We ran r²SCAN on Zn substituting for Sc at the Σ5 (210)[001] symmetric tilt grain boundary in L12 Al3Sc (one solute atom per 1.12 nm²) (remark: not checked against measurements) and found that its Δ(2γ_int) per solute atom in the Rice-Wang model, solute at its most stable site on either fracture surface (negative = embrittling) is -0.05 eV, its change in the Griffith work of interfacial separation due to the solute (most stable site on either fracture surface) is -0.01 J/m^2 and its solute segregation energy to the free surface of Al₃Sc, substitutional bulk reference, most favourable site on either fracture surface (negative favours segregation) is -1.04 eV.
We ran HISS on Si-site Os (OsSi) in beta-Si₃N₄ (μ_tot(q = -3) = 1 μB, μ_tot(q = -4) = 2 μB) (remark: one charge is never the lowest (negative U); the spin is unsure; an unsure charge correction; such values missed their lab check) and found that its photoluminescence linewidth at 0 K for recombination of a valence-band hole with the defect in charge state -4 is 0.48 eV.
When an O atom (bonded to 2 Si at 1.61 to 1.64 Å with an angle of 137°; 2.6 Å from the defect's centre; 5.4 Å into the amorphous SiO2 from the interface) at an O vacancy (charge 0; 4.7 Å into the amorphous SiO2 from the interface) in a stack of SiO2 on Si0.75Ge0.25(110) strained to Si is calculated with PBEsol ΔSCF on HSE06 geometries (remark: atoms' shifts narrowly missed their lab check; one small model of the interface), the O 1s binding energy shift relative to the average inside the defect-free amorphous SiO₂ is -0.11 eV, the initial-state contribution to the O 1s core-level shift relative to the mean line position inside defect-free amorphous SiO₂ is 0.14 eV and the final-state contribution to the O 1s core-level shift relative to the mean line inside defect-free amorphous SiO₂ is -0.25 eV.
When the transition state of the gas-phase reaction Hf(CH3O)(MeCp)2(CH3) + SiH3OH → Hf(OSiH3)(CH3O)(MeCp)(CH3) + MeCpH (singlet path; second reactant: a molecular model of a lone silanol, in its smallest model; surface modeled: silica; MeCpH: 1-methylcyclopentadiene) is calculated with ωB97X-D3(BJ), the magnitude of ν_imag is 1197 cm-1 and the net charge of the first reactant fragment from Hirshfeld population analysis is 0.13 e.
We ran B2GP-PLYP-D3(BJ)//ωB97X-D3(BJ) on the gas-phase dissociative electron attachment e⁻ + SiHI2 → SiI2⁻ + H (remark: not checked against measurements) and found that its thermochemical onset at 0 K is 0.34 eV.
When a gain peak (mostly the antisymmetric deformation of CH3 bonded to C) in the infrared difference spectrum (after less before, reacting groups only, field normal to the surface, 20 cm-1 line width) of the step EtSH → SEt* + H* (EtSH dissociates at a bond to H) on bare cobalt (0001) substrate (in-plane cell area of 0.8 nm²) is calculated with r2SCAN+rVV10 (remark: not checked against measurements; the product may have lower forms), the infrared intensity per cell of a single line as high as the gain peak is 1.3 km/mol.
When O-site N (NO) in quartz (SiO₂) in No. 154 (defect charge -1, C1 point symmetry) is calculated with HSE06 at r2SCAN's lattice, the ⟨d(N–Si)⟩ over 2 Si neighbors of the defect N is 1.612 Å.
We ran r2SCAN+rVV10 on initially bare anatase TiO2(101), after replacing 7.8 O per nm² by S (1.16 nm² cell) and found that its mean Bader charge before modification of surface Ti bonded to 2 S of the added atoms is 2.31 e, its average Bader charge on surface Ti atoms with 2 added S, after surface modification is 2.09 e, its mean Ti–O back-bond length before modification, for back bonds that stay intact, surface Ti bonded to 2 of the added S is 1.963 Å and its mean d(Ti–O) of intact back bonds, post-modification, surface Ti with 2 added S is 1.933 Å.
We ran ωB97X-D3(BJ) on gaseous Mg(vinyl)2⁻ (doublet, anion of: divinylmagnesium) and found that its zero-point energy EZP is 2.191 eV.
When an O atom (bonded to 1 Ga and 3 Zn; 2.67 Å from the defect) at an O vacancy holding one H (charge -1; as H on metal; the missing O was bonded to 1 In, 1 Ga and 1 Zn; nearest metals Ga at 1.8 Å, Zn at 2.1 Å, In at 2.6 Å, Zn at 2.7 Å and Zn at 3.3 Å) in amorphous InGaZnO4 is calculated with HSE06 on r2SCAN geometries (remark: such values missed their lab check; a learned potential made the glass; it may ionize in a larger cell; metals trap two of the electrons, and in HSE06 such forms are almost never as stable as charge +1; includes a lasting rearrangement of the glass; the sign means little, as η is near 1), the ¹⁷O quadrupolar coupling constant C_Q is -2.41 MHz.
When MoO2Cl2 adsorbed on a full inhibitor layer of butyl(dimethylamino)dimethylsilane (bound by SiMe2(nBu)(NMe2) + H* → SiC6H15* + C2H7N; 2.7 per nm²) on amorphous Al₂O₃ film surface with an areal OH density of 7.2/nm² (A = 1.11 nm² per cell) is calculated with transition-state theory on ωB97M-V//r2SCAN+rVV10 (remark: not checked against measurements; one patch of a glass that a learned potential made; the slab has a lower form; with estimated vibrations), the 250 °C rate constant for desorption as the intact molecule, as log10(k/s⁻¹) is 13.0.
When interstitial O near the interface of amorphous Al2O3 on amorphous InGaZn4O7 (1.4 Å into the amorphous Al2O3 from interface 2, bonded to 2 Al + 1 In at charge +1, bonded to 2 Al + 1 In at charge -2) is calculated with r²SCAN (remark: one site in one model; the defect moves or rebonds away from this site; its depth differs with its charge; the same calculation in HSE06 missed its lab check), the effective Hubbard correlation energy U of the defect at charge -1 is -0.36 eV.